Crystal & Functional & Remark & Result \\
\hline
grain boundary diffusion of Zn in bcc Mo along the Σ3(111)[1-10] symmetric tilt boundary & r2SCAN & this method missed its lab check & activation energy including any defect formation (along [1-10]) 1.86 eV; activation energy including any defect formation (along [11-2]) 1.86 eV; activation energy in the easiest direction minus the bulk's -2.50 eV; activation energy in the easiest direction minus the bulk's, plus the segregation energy -3.10 eV \\
Co diffusion along the Σ13 (510)[001] symmetric tilt grain boundary in fcc Cu & RPBE & the same calculation in r2SCAN missed its lab check & activation energy including any defect formation (along [001]) 0.38 eV; activation energy including any defect formation (along [1-50]) 1.32 eV; activation energy in the easiest direction minus the bulk's -1.46 eV; activation energy in the easiest direction minus the bulk's, plus the segregation energy -1.38 eV \\